DFT results

[GGA-PBEsol] Cu2Al2Se2TeS (P1): conduction-band effective mass = 0.15 m_0
[r²SCAN] (100)-oriented CoAgCu surface (C2/m), 11.9 Å slab: density of states within about 0.2 eV of the Fermi energy = 0.448 states/eV per atom, spin polarization around the Fermi energy = -46.15 %, maximum local spin moment = 2.024 μB